Task: estimate the r2SCAN meta-GGA result for Ag2Zn6Ga3 in P-1, no. 2.
Answer: formation energy 0.04 eV/atom